Computed values

crystal	system	method	remark	result
a free-standing (001) film of 6 cation layers cut from monoclinic (P21/c) HfO2	with 2 NH3 taken up on each face per 26 Å² cell	r2SCAN+rVV10	not checked against measurements	change from the bulk in the spacing between cation layers 1 and 2 (counted from the surface, mean of both faces) 0.6 %; change from the bulk in the spacing between cation layers 2 and 3 (counted from the surface, mean of both faces) -0.1 %; change from the bulk in the spacing between cation layers 3 and 4 (counted from the surface, mean of both faces) 0.1 %
a free-standing (-111) film of 4 cation layers cut from monoclinic (P21/c) ZrO2	bare	r2SCAN+rVV10	this method missed its lab check	change from the bulk in the spacing between cation layers 1 and 2 (counted from the surface, mean of both faces) 0.6 %; change from the bulk in the spacing between cation layers 2 and 3 (counted from the surface, mean of both faces) 0.3 %
unsupported (112) nanosheet comprising 8 cationic layers of t-Hf0.5Zr0.5O2 (P42/nmc)	indices based on a 3.6 × 3.6 × 5.2 Å unit cell, layered Hf/Zr ordering, 1 adsorbed H2O per face, 37 Å² surface cell	r2SCAN+rVV10	not checked against measurements; it may have no barrier to the lower form; sensitive to the arrangement of H; only metastable	change from the bulk in the spacing between cation layers 1 and 2 (counted from the face with the higher vacuum level) -8.3 %; change from the bulk in the spacing between cation layers 2 and 3 (counted from the face with the higher vacuum level) 3.8 %; change from the bulk in the spacing between cation layers 3 and 4 (counted from the face with the higher vacuum level) 0.5 %; change from the bulk in the spacing between cation layers 4 and 5 (counted from the face with the higher vacuum level) -1.1 %; change from the bulk in the spacing between cation layers 5 and 6 (counted from the face with the higher vacuum level) 0.5 %; change from the bulk in the spacing between cation layers 6 and 7 (counted from the face with the higher vacuum level) 2.9 %